ferroelectric orthorhombic HfO2, complex of the hydrogen interstitial and hafnium-site yttrium, charge +1, spin 1/2, about C1 symmetry, nucleus: Hf with 7 O at 2.09 to 2.25 Å, 2.1 Å from the atom with the most spin by DD-PBE0 on HSE06 geometries (remark: the electron may be partly the host's own; the isotropic part lacks core polarization) -> isotropic component of the ¹⁷⁷Hf hyperfine tensor -17.6 MHz, dipolar ¹⁷⁷Hf hyperfine coupling constant T (A∥ = a_iso + 2T) -0.59 MHz